With r2SCAN + spin-orbit coupling, we obtain for Pb2OClF (Cmme) a spin-splitting energy ΔE (VB) of 0.00 meV, a valence-band spin-splitting coefficient α of 0.00 eV Å, a spin-splitting energy ΔE (CB) of 0.00 meV and a conduction-band spin-splitting coefficient α of 0.00 eV Å. With r2SCAN, we obtain for Ir4Sn3Ge (Pm) a Fermi-level DOS including spin-orbit effects of 0.39 per eV per atom.